Computed values

Crystal & Symmetry & measured & Functional & Density ρ [g/cm³] & Decomposition energy (negative if stable) [meV per atom] & Cohesive energy [eV per atom] \\
\hline
BiVO4 & Ama2 & BiVO4 (pucherite, Pbcn): density 6.57 g/cm³ & PBE & 5.82 & 83 & 5.30 \\
TiLuO$_{3}$ perovskite & - & - & r2SCAN & 8.06 & 26 & 7.00 \\